DFT results

The neutral point defect Mg_i in Mg3MnN3 in P-3 (42-atom host supercell) was studied in r²SCAN, where its calculated widest band gap in the vicinity of the Fermi level equals 0.252 eV and its calculated gap between the highest occupied and lowest unoccupied levels equals 0.060 eV.
The neutral point defect v_Cd (site 7 of 8) in Cd8S6SeTe in R3m (48 atoms per supercell, pure elements as reference) was studied in r²SCAN, where its formation energy E_f equals 4.14 eV.
The neutral point defect Te_Se in MgZn3SeTe3 in Cm (32 atoms per supercell, pure elements as reference) was studied in HSE (remark: doubtful: it includes the strain energy of another functional's geometry), where its formation energy E_f equals 0.61 eV.
Within HISS, Pt2Cu3 in Pm is found to have a density of electronic states g(E) within roughly 0.4 eV on either side of the Fermi level of 0.323 states/eV per atom.
HfFe4Pd in F-43m was studied in r2SCAN+rVV10, where its density of electronic states g(E) within roughly 0.4 eV on either side of the Fermi level equals 0.679 states/eV per atom, its electron spin polarization in an energy window around EF equals -56.23 % and its maximum local spin moment equals 2.650 Bohr magnetons.
Within HSE, Ba2LaO3 in Immm is found to have a density of electronic states g(E) within roughly 0.2 eV on either side of the Fermi level of 0.232 states/eV per atom.
The point defect Al_Sn (5-fold site) in Ba2Pd4AuSn3 in C222 (1/9 substitution) was studied in PET-OMat-S (machine-learned potential), where its ΔE_sub equals -0.07 eV.
the VGaO2(11-20) surface in R-3m (film 8.3 angstroms in thickness) was studied in rMS-RPBEl, where its density of electronic states g(E) within roughly 0.2 eV on either side of the Fermi level equals 0.314 states/eV per atom.
Within GGA-PBEsol, Be2ZnHgS4 in Pm is found to have a bulk modulus of 80 GPa.
A (110)-oriented film of Ti3W2Zn (roughly 9 Å in thickness, outermost Ti sites occupied by Zr) was studied in HSE, where its density of electronic states g(E) within roughly 0.2 eV on either side of the Fermi level equals 0.737 states/eV per atom.
CaZn2Al2 in I4/mmm was studied in MACE-MPA-0 (machine-learned potential), where its elastic modulus C44 equals 38.90 GPa, its Poisson's ratio (Hill) equals 0.266, its isotropic aggregate VP equals 5.099 km s⁻¹, its polycrystalline transverse sound velocity equals 2.881 km s⁻¹ and its θD from elastic constants equals 355.2 K.
NbSn3S8 in P2/m was studied in rVV10, where its formation energy per atom equals -0.62 eV atom⁻¹.